{"compound": "Li3MnRhO6", "space_group": "C2", "method": "r²SCAN+U", "zz component of the Mn electric-field-gradient tensor in its principal axis system [×10²¹ V/m²]": -1.67, "asymmetry parameter of the electric field gradient at Mn": 0.59, "Mn quadrupolar coupling constant CQ (absolute value) [MHz]": 13.4, "max. NQR freq. (Mn) [MHz]": 3.78, "zz component of the Rh electric-field-gradient tensor in its principal axis system [×10²¹ V/m²]": 15.7, "asymmetry parameter of the electric field gradient at Rh": 0.01}
{"compound": "NaScVBr6", "space_group": "P-31c, #163", "method": "r²SCAN+U+rVV10", "zz component of the Br electric-field-gradient tensor in its principal axis system [×10²¹ V/m²]": -15.0, "asymmetry parameter of the electric field gradient at Br": 0.05, "Br quadrupolar coupling constant CQ (absolute value) [MHz]": 112, "max. NQR freq. (Br) [MHz]": 55.8}